{"compound": "clean Mo(110)", "system": "surface Mo atom (bonded to 10 Mo, and to C of the adsorbate; level with the adsorbate-free surface's top heavy atom; one of 2 alike) beside intact adsorbed PhSH, coverage = 0.89/nm2", "method": "r2SCAN+rVV10", "remark": "at best metastable, as a reacted form is lower", "shortest Mo–Mo bond [Å]": 2.63, "longest Mo–Mo bond length [Å]": 3.17, "molybdenum–carbon bond distance to the adsorbate [Å]": 2.48}